Simulation summary

- MgGa2Te4 [P-42m]: DFT-r2SCAN median optical transition energy 4.530 eV
- K2SrPbGe2O7 [P3]: DFT-r2SCAN median optical transition energy 8.773 eV
- cubic antiperovskite Ca3GeO [Pm-3m]: HSE12s (remark: doubtful) median optical transition energy 2.783 eV
- HgPtF6 [R-3]: DFT-PBEsol median optical transition energy 6.185 eV
- orthorhombic ZnSiN2 [Pna21], [100], [010] shear strain component = +5.4%: DFT-PBEsol median optical transition energy 8.484 eV, elastic strain energy 11.64 meV atom⁻¹, shear stress 6.716 GPa
- SrPbHf2O6 [Pmma], Pmma ordering, 33% unlike pairs: DFT-HSE06 median optical transition energy 8.540 eV
- Cs6OS2 [P-3m1], pressurized to 0.5 GPa: DFT-PBEsol median optical transition energy 5.477 eV
- AgAuS [Ima2]: SCAN+rVV10 (remark: doubtful: the cell isn't fully relaxed) median optical transition energy 3.795 eV
- PbAl2HfO6 [Amm2]: r²SCAN+rVV10 median optical transition energy 8.523 eV
- MgCdTe2 [Amm2]: LAK median optical transition energy 5.045 eV
- Cs2AlH4F [P4/mmm]: DFT-PBEsol median optical transition energy 8.247 eV
- MgC2 [P42/mnm], +0.8% biaxial strain parallel to (001): MGGAC median optical transition energy 7.629 eV